[DFT-HSE06] Heusler FeCo2Ge [No. 225], uniaxial [110] strain of -1.2% (remark: without LO-TO splitting): ω_max(Γ) = 260 cm-1
[DFT-PBEsol] ordered Hg0.2Cd0.8Se [No. 82]: atomic volume = 28.3 Å³/atom